{"compound": "CH3CHI(ads) on Mo(110) with an initial acetylacetonate coverage of 2.3 per nm²", "system": "1.75 nm² cell, acac: acetylacetonate", "method": "rev-vdW-DF2", "remark": "an adsorbed state may be short-lived; the layer has a lower arrangement that the search missed", "C-H bond length within the adsorbate [Å]": 1.10}
{"compound": "amorphous In-Ga oxide (In:Ga = 1:1)", "system": "H atom (neighbours In at 1.77 Å (which has 4 O), In at 1.91 Å (5 O); nearest O at 2.34 and 2.67 Å) at an O vacancy with one H 3.4 Å away (charge 0; as H on metal; the missing O was bonded to 3 In and 1 Ga; the metals nearest to the vacant site are In at 1.6 Å, Ga at 2.2 Å, In at 2.3 Å, In at 3.3 Å and Ga at 3.6 Å)", "method": "HSE06 on r²SCAN geometries", "remark": "a learned potential made the glass; this form is never the stable one in HSE06", "net s spin on the atom (in its PAW sphere) [electrons]": 0.003}